DFT results

compound; space group; case; functional; unrelaxed defect formation energy [eV]; change in total magnetization [Bohr magnetons]
hexagonal WRu3; P-6m2; neutral tungsten vacancy defect (VW), W-rich regime; r2SCAN meta-GGA; 2.51; 0.0
triclinic LiH2C5O4; P-1; neutral oxygen vacancy defect (VO), Wyckoff position 2i (0.3, 0.58, 0.34), O-rich limit; r2SCAN meta-GGA; 5.85; 0.0